Calculated properties

α-cristobalite SiO2(101) surface with 4.9 single silanol groups per nm², band of the O-H stretch of OH bonded to Hf (one mode per cell) at the reacting site after the step Hf-O-H* + ZrCl4 → Hf-O-ZrCl3* + HCl (earlier: HfCl4 binds at O-H and loses Cl as HCl, then H2O replaces the grafted group's Cl with OH, releasing HCl (three times)), cell covering 1.6 square nanometres / r2SCAN+rVV10 (remark: not checked against measurements; the product may have lower forms) / IR intensity per cell from the dynamic dipole normal to the surface 32 km/mol
β-Si3N4, pair made of a magnesium substitutional on silicon and a nitrogen vacancy (Mg_{Si}–V_{N}), charge 0, spin 1/2, on the N site with 3 Si at a mean 1.73 Å, about Cs symmetry, nucleus: Mg with 3 N at 1.93 to 1.94 Å, part of the defect, 3.2 Å from the atom with the most spin / DD-PBE0 on HSE06 geometries (remark: this charge is never the stable one; the isotropic part lacks core polarization) / ²⁵Mg isotropic hyperfine coupling constant -9.16 MHz / dipolar hyperfine constant b(²⁵Mg) with A∥ = a + 2b -1.57 MHz